Simulation summary

When the (11-20) surface of MgPbSnSe3 (P3m1) (6.2 Å film) is calculated with WC (remark: doubtful: it includes the strain energy of another functional's geometry), the surface formation energy is 0.54 J m-2. When orthorhombic Ni2In3Sb (Fmm2, #42) is calculated with PBEsol+DMFT, the largest lasting magnetic moment of any d shell in the paramagnetic regime is 0.061 μB, the maximum instantaneous local moment of a d shell is 0.967 μB and the ratio of the quasiparticle effective mass to the band mass is 1.182. When monoclinic La3BiTe2 (C2/m, #12) is calculated with r2SCAN meta-GGA, the lattice parameter along the a axis is 8.031 angstrom, the b is 13.87 angstrom, the length of lattice vector c is 4.642 angstrom, the D_calc is 6.935 g/cm^3, the ⟨d_NN⟩ is 3.274 angstrom and the average bond length from La to its 6 closest atoms is 3.276 angstrom. We ran HSE06 hybrid DFT on the tetragonal Ta5Mo3 (110) surface (P4/mmm, #123) (d_slab = 6.8 Å) (remark: doubtful: it includes the strain energy of another functional's geometry) and found that its surface formation energy is 2.90 J m-2. We ran DFT (PBEsol) on tetragonal VPd (P4/nmm, #129) and found that its DOS near E_F (about ±0.2 eV) is 0.978 states/eV per atom, its C11 is 215.8 GPa, its C12 is 230.0 GPa, its C13 is 185.0 GPa, its C33 is 234.1 GPa and its C44 is 84.63 GPa. When the (10-10) surface of SiSn (P-3m1) (3.7 Å film, hydrogen-capped) is calculated with DFT-LDA, the calculated minimum direct band gap is 1.626 eV. When the tetragonal Pt2Cu (001) surface (I4/mmm, #139) (d_slab = 5.6 Å) is calculated with r2SCAN meta-GGA, the DOS near E_F (about ±0.2 eV) is 1.666 states/eV per atom. We ran SG4 on the rhombohedral Y2BiTe (11-20) surface (R-3m, #166) (d_slab = 6.6 Å) and found that its work function is 3.34 eV. When the (110) surface of NiAg8 (I4/mmm) (18.0 Å film) is calculated with HSE06 hybrid DFT, the calculated bandgap energy is 0.00 eV. When the tetragonal ZrTi2Fe3 (110) surface (P4/mmm, #123) (d_slab = 4.2 Å) is calculated with BEEF-vdW (remark: doubtful), the work function is 4.13 eV. When Al2SiS (I-42d) is calculated with r2SCAN meta-GGA, the harmonic mean of the directional hole effective masses is 0.597 m0, the Voigt–Reuss–Hill shear modulus is 38.78 GPa, the E_VRH is 98.62 GPa, the C11 is 103.8 GPa, the C12 is 58.86 GPa and the C13 is 52.44 GPa. We ran DFT-LDA on a Ti(Zr)× center in tetragonal ZrTiN2 (I41/amd, #141) (32-atom supercell, referenced to the pure elements) (remark: doubtful: it includes the strain energy of another functional's geometry) and found that its formation energy E_f is 0.40 eV.